Simulation summary

2H-WSe2, Zn in an interstitial position (Zn_i) | HSE06 (remark: a lower state may be missing; this method missed its lab check on levels) | zero phonon line (hole capture at charge 0): 0.86 eV | relaxation energy (hole capture at charge 0): 0.02 eV | emission peak if radiative (hole capture at charge 0): 0.84 eV | emission width at 300 K (hole capture at charge 0): 0.08 eV